Calculated properties

Calculations on SrGa2Si4 (Cmc21) with r2SCAN meta-GGA yield a shear modulus of elasticity of 56 GPa and an elastic modulus (E) of 134 GPa.

With r2SCAN meta-GGA, we obtain for CoNi$_8$ (No. 139) a shear modulus of elasticity of 111 GPa and an elastic modulus (E) of 285 GPa.

With r2SCAN meta-GGA, we obtain for MgCu$_3$Zn$_2$ (No. 123) a shear modulus of elasticity of 45.6 GPa and an elastic modulus (E) of 120 GPa.

Calculations on 3R-copper gallium oxide with r2SCAN meta-GGA yield a shear modulus of elasticity of 66 GPa and an elastic modulus (E) of 177 GPa.

Calculations on Fe$_7$CoAl$_2$Si$_6$ (No. 166) with r2SCAN meta-GGA yield a shear modulus of elasticity of 168 GPa and an elastic modulus (E) of 415 GPa.

Calculations on ScZrNb$_2$N$_4$ (No. 166) with DFT (PBEsol) yield a shear modulus of elasticity of 171 GPa and an elastic modulus (E) of 428 GPa.

Calculations on Ba$_4$Zr$_3$TiO$_{12}$ (No. 123) with r2SCAN meta-GGA yield a shear modulus of elasticity of 104 GPa and an elastic modulus (E) of 258 GPa.

With r2SCAN meta-GGA, we obtain for Ta3Ru2 (P4/nmm) a shear modulus of elasticity of 75 GPa and an elastic modulus (E) of 204 GPa.

With r2SCAN meta-GGA, we obtain for CuBe (No. 198) a shear modulus of elasticity of 26 GPa and an elastic modulus (E) of 75 GPa.

With r2SCAN meta-GGA, we obtain for Nb$_5$MoGa$_2$ (No. 115) a shear modulus of elasticity of 52 GPa and an elastic modulus (E) of 141 GPa.

With r2SCAN meta-GGA, we obtain for Cs$_2$Sn$_2$O$_3$ (No. 166) a shear modulus of elasticity of 20 GPa and an elastic modulus (E) of 47 GPa.

With r2SCAN meta-GGA, we obtain for Ca$_2$Mg$_6$SnP$_6$ (No. 148) a shear modulus of elasticity of 43 GPa and an elastic modulus (E) of 104 GPa.

With r2SCAN+D4, we obtain for Hf$_2$Al$_4$C$_5$ (No. 166) a shear modulus of elasticity of 145 GPa and an elastic modulus (E) of 350 GPa.

With r2SCAN meta-GGA, we obtain for Zn$_3$As$_2$S$_6$ (No. 217) a shear modulus of elasticity of 18 GPa and an elastic modulus (E) of 47 GPa.

With r2SCAN+rVV10, we obtain for HgGe$_3$Si$_4$As$_2$ (No. 5) a shear modulus of elasticity of 49 GPa and an elastic modulus (E) of 122 GPa.

With r2SCAN meta-GGA, we obtain for Li$_2$Ca$_8$O$_9$ (No. 164) a shear modulus of elasticity of 81 GPa and an elastic modulus (E) of 195 GPa.

With r2SCAN+U, we obtain for calcium metaniobate (No. 147) a shear modulus of elasticity of 52 GPa and an elastic modulus (E) of 134 GPa.

With r2SCAN meta-GGA, we obtain for Y$_3$RuO (No. 62) a shear modulus of elasticity of 45 GPa and an elastic modulus (E) of 117 GPa.

Calculations on InGa2AlSb4 (P-42m) with r2SCAN+rVV10 yield a shear modulus of elasticity of 30 GPa and an elastic modulus (E) of 76 GPa.

With r2SCAN meta-GGA, we obtain for Sc$_2$NbC$_3$ (No. 71) a shear modulus of elasticity of 139 GPa and an elastic modulus (E) of 341 GPa.

Calculations on VTcN$_4$H$_4$ (No. 51) with r2SCAN meta-GGA yield a shear modulus of elasticity of 49 GPa and an elastic modulus (E) of 117 GPa.

Calculations on LiBa$_3$Ta$_2$O$_5$(BO$_3$)$_2$F (No. 38) with r2SCAN meta-GGA yield a shear modulus of elasticity of 33 GPa and an elastic modulus (E) of 90 GPa.

With r2SCAN+rVV10, we obtain for NaLiZnGeSe4 (I-4) a shear modulus of elasticity of 12.3 GPa and an elastic modulus (E) of 33 GPa.

Calculations on Ga$_2$O$_2$NCl$_5$ (No. 2) with r2SCAN+rVV10 yield a shear modulus of elasticity of 4 GPa and an elastic modulus (E) of 11 GPa.

With r2SCAN+D4, we obtain for Pt7Te6 (R-3m) a shear modulus of elasticity of 25 GPa and an elastic modulus (E) of 66 GPa.

With r2SCAN+rVV10, we obtain for Ca$_3$SnTe$_4$ (No. 123) a shear modulus of elasticity of 27 GPa and an elastic modulus (E) of 67 GPa.

With r2SCAN+rVV10, we obtain for Hf$_4$GeSe$_9$ (No. 166) a shear modulus of elasticity of 21 GPa and an elastic modulus (E) of 52 GPa.

With r2SCAN meta-GGA, we obtain for In$_{16}$O$_{17}$ (No. 8) a shear modulus of elasticity of 27 GPa and an elastic modulus (E) of 73 GPa.

With r2SCAN meta-GGA, we obtain for Mg$_4$B$_4$O (No. 164) a shear modulus of elasticity of 66 GPa and an elastic modulus (E) of 169 GPa.

With r2SCAN meta-GGA, we obtain for TlBa2BiTi4O12 (Amm2) a shear modulus of elasticity of 43 GPa and an elastic modulus (E) of 107 GPa.

Calculations on Cs$_2$Pd$_3$SnSe$_6$ (No. 166) with r2SCAN+rVV10 yield a shear modulus of elasticity of 15 GPa and an elastic modulus (E) of 38 GPa.

Calculations on orthorhombic MnCoGe with DFT (PBEsol) yield a shear modulus of elasticity of 70 GPa and an elastic modulus (E) of 184 GPa.